r²SCAN+rVV10 run on low-cristobalite SiO2(101) (single-silanol coverage: 4.9 nm⁻²), band of the bend of OH bonded to Si (mixed with the Si-O stretch of OH bonded to Si; motion of the slab's own bonds; the lower in wavenumber of 2 such; 4 modes per cell) at the reacting site after the step O-MoOCl3* + H2O → O-MoOCl2(OH)* + HCl (earlier: MoOCl4 binds at O-H and loses Cl as HCl), 1.6 nm² supercell (remark: the product may have lower forms) finished: relative weight of the specified vibration in the band = 55 %
r²SCAN+rVV10 run on pristine Ir(111), band of the skeletal bend at CH bonded to two C and Ir (the 2nd highest in wavenumber of 3 such; 2 modes per cell) at the reacting site before the step C5H5* + H* → CpH (earlier: CpH dissociates at a bond to H), 1.0 nm² supercell finished: relative weight of the specified vibration in the band = 74 %
r²SCAN+rVV10 run on pristine Mo(110), band of the antisymmetric deformation of CH3 bonded to three Mo (mixed with the umbrella of CH3 bonded to three Mo; the lower in wavenumber of 2 such; one mode per cell) at the reacting site after the step GaMe3 → GaMe2* + Me*, 1.1 nm² supercell (remark: the product may have lower forms) finished: relative weight of the specified vibration in the band = 67 %
r²SCAN+rVV10 run on otherwise H-terminated Si0.25Ge0.75(001)-(2×1), band of the rock of BH2 bonded to two Si (mixed with the twist of BH2 bonded to two Si; one mode per cell) at the reacting site after the step B2H6(g) → BH3* + BH3(g) (at the two atoms of one dimer (bare Si and bare Si)), 2.5 nm² supercell (remark: the product may have lower forms) finished: relative weight of the specified vibration in the band = 61 %